Computed values

We ran RPBE on a single B adatom on bare CoSi2(111), ending in a Si-Co-Si trilayer (remark: not checked against measurements; it lies within the top layers, so is no ordinary adatom) and found that its adsorption energy from the free atom (negative if bound) is -5.626 eV. We ran DFT-PBEsol on a single Au adatom on W(110) under 3% of biaxial compression (remark: the same calculation in r2SCAN+rVV10 missed its lab check on metal adatoms) and found that its adsorption energy from the free atom (negative if bound) is -4.036 eV. When a Cu adatom on Ag(110) is calculated with r²SCAN+rVV10 (remark: this method missed its lab check on metal adatoms), the adsorption energy from the free atom (negative if bound) is -3.366 eV. When a Bi adatom on Hf(0001) is calculated with RPBE (remark: the same calculation in r2SCAN+rVV10 missed its lab check on metal adatoms; the slab's magnetism may be an artefact), the adsorption energy from the free atom (negative if bound) is -3.519 eV. When a single Cr adatom on Si(111), with one F on each top Si atom is calculated with DFT-PBEsol (remark: the same calculation in r2SCAN+rVV10 missed its lab check on metal adatoms; an idealized termination), the adsorption energy from the free atom (negative if bound) is -1.576 eV. When a single P adatom on Rh(111) is calculated with DFT-PBEsol (remark: not checked against measurements), the adsorption energy from the free atom (negative if bound) is -6.062 eV. We ran DFT-PBEsol on a single Co adatom on Mo(110) under 3% of biaxial compression (remark: the same calculation in r2SCAN+rVV10 missed its lab check on metal adatoms; functionals disagree on its spin) and found that its adsorption energy from the free atom (negative if bound) is -5.234 eV. We ran RPBE on Pt/Cu(111) (single adatom, 3% biaxial tensile strain) (remark: the same calculation in r2SCAN+rVV10 missed its lab check on metal adatoms) and found that its adsorption energy from the free atom (negative if bound) is -3.857 eV. We ran rev-vdW-DF2 on Mo/1T-SnS2 monolayer (single adatom) (remark: the same calculation in r2SCAN+rVV10 missed its lab check on metal adatoms) and found that its adsorption energy from the free atom (negative if bound) is -5.646 eV. When a single Pt adatom on Co(0001) under 1.5% of biaxial tension is calculated with r²SCAN+rVV10 (remark: this method missed its lab check on metal adatoms), the adsorption energy from the free atom (negative if bound) is -5.430 eV. When Mo/Al(111) (single adatom, 1.5% biaxial tensile strain) is calculated with RPBE (remark: the same calculation in r2SCAN+rVV10 missed its lab check on metal adatoms; functionals disagree on its spin), the adsorption energy from the free atom (negative if bound) is -2.909 eV. When a single N adatom on monolayer MoSe2 is calculated with r²SCAN+rVV10 (remark: not checked against measurements; the adatom is metastable, as it's lower once it enters or rearranges the surface), the adsorption energy from the free atom (negative if bound) is -1.878 eV. When a single W adatom on monolayer h-BN under 3% of biaxial tension is calculated with HSE06+D3(BJ)//r²SCAN+rVV10 (remark: the same calculation in r2SCAN+rVV10 missed its lab check on metal adatoms; D3's coefficients switch near this geometry; functionals disagree on its spin), the adsorption energy from the free atom (negative if bound) is -0.430 eV. When an Nb adatom on Nb(100) is calculated with DFT-PBEsol (remark: the same calculation in r2SCAN+rVV10 missed its lab check on metal adatoms), the adsorption energy from the free atom (negative if bound) is -7.407 eV. We ran r²SCAN+rVV10 on a single Ge adatom on monolayer MoTe2 (remark: not checked against measurements; functionals disagree on its spin) and found that its adsorption energy from the free atom (negative if bound) is -1.326 eV. We ran rev-vdW-DF2 on an isolated Cl adatom on clean β-Si3N4(0001) (remark: not checked against measurements; the adatom is metastable, as it's lower once it enters or rearranges the surface; the surface is metastable, as it has a lower form) and found that its adsorption energy from the free atom (negative if bound) is -3.224 eV. We ran r²SCAN+rVV10 on a single Mo adatom on Ta(110) with 0.25 ML Mn substituted into the top layer (remark: this method missed its lab check on metal adatoms; the clean slab's structure differs between functionals; the added element's arrangement is assumed) and found that its adsorption energy from the free atom (negative if bound) is -5.032 eV. We ran r²SCAN+rVV10 on a Cl adatom on Zr(0001) (remark: not checked against measurements; the slab's magnetism may be an artefact) and found that its adsorption energy from the free atom (negative if bound) is -5.340 eV. We ran RPBE on a lone Si ad-atom directly on RuO2(110), with no layer in between (remark: not checked against measurements; the slab's magnetism may be an artefact) and found that its adsorption energy from the free atom (negative if bound) is -5.088 eV. When H adatom on adsorbate-free, siloxane-terminated α-quartz SiO2(0001), single-adatom limit is calculated with r²SCAN+rVV10 (remark: not checked against measurements), the adsorption energy from the free atom (negative if bound) is -0.049 eV. We ran r²SCAN+rVV10 on Al/1T-HfSe2 monolayer (single adatom) (remark: this method missed its lab check on metal adatoms; may depend on the cell and k-mesh) and found that its adsorption energy from the free atom (negative if bound) is -2.302 eV. We ran r²SCAN+rVV10 on a single Co adatom on Zn(0001) (remark: this method missed its lab check on metal adatoms; the adatom is metastable, as it's lower once it enters or rearranges the surface; functionals disagree on its spin) and found that its adsorption energy from the free atom (negative if bound) is -2.209 eV. When a lone Os ad-atom directly on GaN(10-10), with no layer in between is calculated with rev-vdW-DF2 (remark: the same calculation in r2SCAN+rVV10 missed its lab check on metal adatoms; the adatom is metastable, as it's lower once it enters or rearranges the surface; functionals disagree on its spin), the adsorption energy from the free atom (negative if bound) is -4.003 eV. We ran RPBE on Pt/Ti(0001) (single adatom, 3% biaxial tensile strain) (remark: the same calculation in r2SCAN+rVV10 missed its lab check on metal adatoms) and found that its adsorption energy from the free atom (negative if bound) is -6.548 eV.